First-principles data

Calculations on the reaction O-H* + SiMe3(NHSiMe3) → O-SiMe3* + SiMe3(NH2) (first ligand exchange) on amorphous SiO2 with 4.1 OH/nm² (1.45 nm² cell) with rev-vdW-DF2//r2SCAN+rVV10 (remark: r2SCAN+rVV10 missed its lab check on barriers; one patch of a glass that a learned potential made) yield a forward barrier from an intermediate state of 0.64 eV, an energy of the transition state above the separated reactants of -0.57 eV, a reverse activation barrier measured from the adsorbed final state of 0.77 eV and an overall energy barrier including desorption (largest rise from any state to a later one) of 0.64 eV.

With r2SCAN-D4//ωB97X-D3(BJ), we obtain for the gas-phase dissociative ionization e⁻ + AlH(NEtMe) → Al(NEtMe)⁺ + H + 2 e⁻ (remark: not checked against measurements) a thermochemical threshold at 0 K of 9.60 eV.

Calculations on *AlHI → *AlI + *H over Mo(110) with rev-vdW-DF2 (remark: this method missed its lab check; an adsorbate has partly split) yield a forward barrier Ea,fwd, referenced to the adsorbed reactant of 0.01 eV.

Calculations on the P21/c monoclinic phase of Hf0.5Zr0.5O2 with Er dopants at 6.25% of cation sites and charge-neutralizing O vacancies at 1.56% of sites (clamped to the polar phase's (001) plane at 0% biaxial strain, in its own lowest orientation, one quasi-random Hf15Zr15Er2O63 cell) with r²SCAN (remark: not checked against measurements) yield an average clamped static dielectric constant of 18.5, a static κ normal to the film at fixed strain, long axis out-of-plane, 2-fold axis in-plane of 15.9, a one third of the trace of the optical dielectric tensor of 4.64, a lowest principal static dielectric constant at constant strain of 15.6, an intermediate principal static dielectric constant (strain-clamped) of 19.7 and a highest principal static k value at fixed strain of 20.1.

With r2SCAN+rVV10, we obtain for Gd,Si-codoped t-HfO2 (P42/nmc) with 12.5% Gd and 6.25% Si on the cation sublattice and 3.12% of O sites vacant for charge compensation (stress-free, one quasi-random Hf26Gd4Si2O62 cell) (remark: not checked against measurements; the tetragonal cell is distorted, and is tetragonal only on average) a min(apc, bpc, cpc) of 5.107 Å, an intermediate pseudocubic lattice parameter of 5.108 Å and a length of the longest pseudocubic cell edge of 5.148 Å.

Calculations on dissociative electron capture by gaseous MoSCl2 to give MoSCl + Cl⁻ with ωB97M-V//ωB97X-D3(BJ) (remark: not checked against measurements) yield a thermochemical threshold at 0 K of 0.52 eV.

Calculations on H2 adsorbed on a full inhibitor layer of ethanol (bound by EtOH → C2H5O* + ½ H2; 6.7 per nm²) on pristine TiN(100) (1.78 nm² cell) with RPBE//r2SCAN+rVV10 (remark: r2SCAN+rVV10 missed its lab check on layers' densities and losses) yield an energy change on adsorption of the intact molecule (negative if bound) of 0.49 eV.

Calculations on a two-atom system of uncharged Rh and Pb in free space (lowest electronic state found, positive if the Pb end is positive) with scalar-relativistic r2SCAN yield a dipole moment at a separation of 0.9 Å of 2.21 D, a dipole moment at a separation of 1 Å of -0.16 D, a dipole moment at a separation of 1.1 Å of -0.05 D, a dipole moment at a separation of 1.2 Å of 0.47 D, a dipole moment at a separation of 1.3 Å of 0.38 D and a dipole moment at a separation of 1.4 Å of 0.64 D.

With LAK on r2SCAN geometries, we obtain for an O atom (bonded to 2 In and 2 Zn; 2.95 Å from the defect) at an O vacancy holding one H (charge +1; as H on metal; the missing O was bonded to 3 In and 1 Zn; nearest metals Zn at 2.1 Å, In at 2.1 Å, In at 2.6 Å, In at 3.1 Å and In at 3.2 Å) in In-Zn-O in the amorphous phase (In:Zn at. ratio 1:2) (remark: such values missed their lab check; a learned potential made the glass) a nuclear quadrupole coupling constant C_Q of ¹⁷O of 2.58 MHz.

Calculations on an AbA BaB AbA-stacked WSe2/MoSe2/WSe2 heterotrilayer (sites lettered from the bottom, anions in capitals, strained to a common lattice) with HSE06 on r2SCAN+rVV10 geometries (remark: not checked against measurements) yield a fraction of the CBM state localized on layer 2 from the bottom of 100 % and a fraction of the CBM state localized on layer 3 from the bottom of 0.00 %.

With rev-vdW-DF2, we obtain for the BHOC(CH3)(CHC(CH3)(O)) adsorbate on Ni(111) a Bader charge on the adsorbate (net) of -0.56 e, a ΔΦ_ads at an area of 0.85 nm² per adsorbate of -0.98 eV and a highest harmonic vibrational frequency of the adsorbate of 3024 1/cm.

With r²SCAN, we obtain for a Zn atom (bonded to 4 O; 3.45 Å from the defect) at interstitial H (charge +1; as a hydroxyl; nearest metals Zn at 2.5 Å, Zn at 2.5 Å, Zn at 2.5 Å, Zn at 2.6 Å and Zn at 2.7 Å) in In-Zn-O in the amorphous phase (In:Zn at. ratio 1:5) (remark: such values missed their lab check; a learned potential made the glass) a C_Q (e²qQ/h) of ⁶⁷Zn of -24.4 MHz and an electric field gradient asymmetry parameter of 0.68.

Calculations on the three-step RuCl4/SiH4/H2 thermal ALD process for RuSi on Ru/Si-terminated RuSi(110) (CsCl structure) (doses: 10 Pa for 2 s then 100 Pa for 10 s then 100 Pa for 10 s, with 5 s purges) with a mean-field microkinetic model on RPBE//rev-vdW-DF2 (worse than guessing on published processes) (remark: this model missed its lab check; growth from the precursor alone may be false; some by-products' volatility is assumed; self-limited growth, off the film's composition; the amount may depend on the film's assumed reach) yield a net Ru atom uptake per ALD cycle at 200 °C of 3.5 atoms/nm², a net Si atom uptake per ALD cycle at 200 °C of 5.2 atoms/nm², a net Ru atom uptake per ALD cycle at 300 °C of 5.4 atoms/nm², a net Si atom uptake per ALD cycle at 300 °C of 8.1 atoms/nm², a net Ru atom uptake per ALD cycle at 400 °C of 7.8 atoms/nm² and a net Si atom uptake per ALD cycle at 400 °C of 12 atoms/nm².

With r2SCAN+rVV10//rev-vdW-DF2, we obtain for SiClCH3(a) → SiCH3(a) + Cl(a) on NiSi(111)-Ni/Si (remark: not checked against measurements) a ΔE_rxn (species adsorbed separately) of -1.07 eV.

With a mean-field microkinetic model on optB88-vdW//rev-vdW-DF2 (worse than guessing on published processes), we obtain for thermal ALD of NiSi2 on Si-terminated NiSi2(111) from Ni(PF3)4, then SiH3CH3 (doses: 10 Pa for 2 s then 100 Pa for 10 s, with 5 s purges) (remark: this model missed its lab check; saturation is unsure, as dense layers rebuild the surface; no growth of NiSi2, with solid C favoured; that may be false, as this functional puts deposition too far uphill; not yet steady) a net Ni atom uptake per ALD cycle at 300 °C of 0.00 atoms/nm² and a net Si atom uptake per ALD cycle at 300 °C of 0.00 atoms/nm².

Calculations on CF on Ir(111) with one fcc-hollow O per four surface Ir atoms in a (2×2) arrangement (coverage 0.98 per nm², intact) with r2SCAN+rVV10 (remark: at best metastable, as a reacted form is lower in r2SCAN+rVV10; a bond of the surface opens) yield a Bader charge on the adsorbate (net, positive for electron loss) of 0.78 e, a change in work function on adsorption (ΔΦ) of 0.13 eV and an absolute net spin population of the adsorbate from Hirshfeld analysis of 0.00 μ_B.

With r2SCAN ΔSCF on r2SCAN+rVV10 geometries, we obtain for a C atom (bonded to 3 H and Si; C-Si 1.87 Å) of intact adsorbed SiMe3(NMe2) on Ru(0001), with a quarter layer of O in hcp hollows (2×2) (coverage 0.99 per nm²) (remark: its lab check passed, but had no case like this) a C 1s binding energy (referenced to the Fermi level, calibrated to one measured line) of 283.78 eV.

Calculations on W_Ti in the outermost atomic layer of Ti(0001) with rev-vdW-DF2 (remark: this method missed its lab check on pure metals; magnetic, but relaxed without spin; reference state: magnetic, but relaxed without spin) yield an E_segr from a like site at 4.5 Å depth to this site (negative if exothermic) of 0.00 eV.

Calculations on tetragonal (P42/nmc) Hf0.5Zr0.5O2 with Ge on 6.25% of the cation sites (clamped to the polar phase's (001) plane at -3% biaxial strain, in its own lowest orientation, one quasi-random Hf15Zr15Ge2O64 cell) with LDA (remark: the same calculation in r2SCAN+rVV10 missed its lab check; the tetragonal cell is distorted, and is tetragonal only on average) yield an average clamped static dielectric constant of 29.5, a mechanically clamped static dielectric constant in the film's thickness direction, with the fourfold axis in that direction of 18.6, a lowest principal static dielectric constant at constant strain of 18.6, an intermediate principal static dielectric constant (strain-clamped) of 32.3 and a highest principal static k value at fixed strain of 37.8.

With r2SCAN+rVV10//rev-vdW-DF2, we obtain for the reaction cyclo[CH2CH2CH2CHCH]* → cyclo[CH2CH2CHCHCH]* + H* on Co(0001) (remark: the same calculation in rev-vdW-DF2 missed its lab check) a forward barrier Ea,fwd, referenced to the adsorbed reactant of 0.56 eV and a transition-state level on the energy profile, with the gas-phase reactant as zero of -0.79 eV.

With r2SCAN on HSE06 geometries, we obtain for the Ge–vacancy pair (Ge_{Si}–V_{Si}) in diamond cubic Si (space group Fd-3m) (charge -1, spin 3/2, about C3v symmetry, nucleus: Si with 4 Si at 2.36 to 2.37 Å, 3.94 Å from the atom with the most spin, mean of 3 alike) (remark: the ground state is unsure; the isotropic part lacks core polarization) an isotropic hyperfine constant a(²⁹Si) of -9.75 MHz and an axial component b of the ²⁹Si hyperfine tensor (A∥ = a + 2b) of -1.45 MHz.

With r2SCAN+rVV10, we obtain for one Cu atom on free-standing single-layer h-BN with a tetravacancy (one N and its three neighbours) having 6 H-terminated rim atoms, one H each (remark: this method missed its lab check) an E_bind at the most favourable binding site, free-atom reference, positive when bound of 0.66 eV, a transition-state energy relative to the isolated atom, for passage through the sheet of -0.01 eV, an energy at the most stable site relative to bulk Cu of 3.47 eV, a relative energy of the pass-through transition state (zero: Cu atom in its bulk) of 4.13 eV, a lowest-energy-site energy with respect to an adatom on the pristine monolayer of -0.08 eV and a transition-state energy for passing through the sheet, relative to an adatom on the pristine sheet of 0.57 eV.

With DD-PBE0 on r2SCAN geometries, we obtain for an interstitial Ni solute atom in hydrogenated amorphous silicon carbonitride SiCN:H (39% H) (charge -1, Fermi level at mid-gap, mean over cells' lowest sites) (remark: not checked against measurements; the glass is a bond-switching model; this method may prefer other sites) an insertion energy relative to an isolated Ni atom of -1.19 eV.

Calculations on Ce-doped polar orthorhombic Hf0.5Zr0.5O2 (Pca2₁) with Ce on 3.12% of cation sites (stress-free, one quasi-random Zr16Hf15CeO64 cell, uniform polarization reversal with the polar and spacer layers swapping roles) with HSE06 on r2SCAN+rVV10 geometries (remark: not checked against measurements; may be too low, as this method's own top may lie elsewhere; another path to the same state is lower) yield a transition-state energy for polarization switching, relative to the initial polar state of 44.9 meV per formula unit.

With r2SCAN-D4//ωB97X-D3(BJ), we obtain for gaseous RuCl3(NH2) (name: amidotrichlororuthenium) a singlet–triplet electronic energy gap (ET − ES) of 0.13 eV.

Calculations on an O atom (bonded to 2 In and 1 Zn; 3.30 Å from the defect) at an O vacancy (charge +2; the missing O was bonded to 2 In and 1 Zn; nearest metals In at 2.2 Å, Ga at 2.4 Å, Zn at 2.7 Å, Ga at 3.0 Å and In at 3.0 Å) in amorphous-phase InGaZnO4 with r²SCAN (remark: not checked against measurements; a learned potential made the glass; without the cell's charged background, about 0.2 eV higher per unit of positive charge; with the core hole its sign may differ) yield an O 1s binding energy shift without final-state effects, relative to the O average in the defect-free film of -0.53 eV and an O 1s BE shift (initial state only, same atom, defective minus pristine) of 0.11 eV.

With B2GP-PLYP-D3(BJ)//ωB97X-D3(BJ), we obtain for the gas-phase ion-pair formation e⁻ + SiH2(NMe2) → SiH(NMe2)⁺ + H⁻ + e⁻ (remark: not checked against measurements) a thermochemical threshold at 0 K of 9.55 eV.

Calculations on a two-atom system of uncharged Ni and Pt in free space (lowest electronic state found, the interaction energy over the bare nuclei's repulsion) with scalar-relativistic r2SCAN (remark: not checked against measurements; lacks spin-orbit coupling, which matters here) yield a screening function at r = 1 Å of 0.00488, a screening function at r = 1.1 Å of 0.00328, a screening function at r = 1.2 Å of 0.00218, a screening function at r = 1.3 Å of 0.00142, a screening function at r = 1.4 Å of 0.000894 and a screening function at r = 1.5 Å of 0.000523.

Calculations on CO2* on Si-terminated CoSi2(111) with detailed balance with unit sticking on rev-vdW-DF2 (remark: this method missed its lab check on binding energies) yield a log10 k_des (s⁻¹) at 200 °C of 9.8, a log10 k_des (s⁻¹) at 300 °C of 11.0 and a log10 k_des (s⁻¹) at 400 °C of 11.9.

Calculations on the O–vacancy complex (O_{N}–V_{Si}) in sinoite (Si2N2O) (in its lowest form at each charge) with r²SCAN (remark: not checked against measurements) yield a relaxation volume (charge state -1, electron reservoir at the VBM) of -8.7 Å³, a defect relaxation volume in charge state -1 at EF = E_CBM of -19.4 Å³, a gradient of formation energy against tensile biaxial strain, (001) plane, charge -1, p-type limit (EF at VBM) of -4 meV/% and a strain derivative of the defect formation energy under uniaxial tension along [100], charge state -1, Fermi level at the VBM of -39 meV/%.

Calculations on TiO2 with a rutile-type crystal structure ((100) film clamped to the lattice of MoO2, space group C2, the ideal rutile cell's axes, single domain at 0 K and fixed strain) with PBEsol (remark: the same calculation in r2SCAN+rVV10 missed its lab check; undoped rutile TiO2 comes out much too soft) yield an effective dielectric constant perpendicular to the film plane over a ±1 MV/cm field range of 71.1, an out-of-plane induced polarization at 1 MV/cm of 6.21 μC cm⁻² and an energy-storage density W at 1 MV/cm normal to the film of 3.13 J/cm³.

Calculations on one V atom on free-standing monolayer 1H-WSe2 with two Se vacancies, one in each face and as close as they can be with HSE06+rVV10 on r2SCAN+rVV10 geometries (remark: not checked against measurements) yield an Eb for penetration through the sheet, from the landing site of 2.28 eV.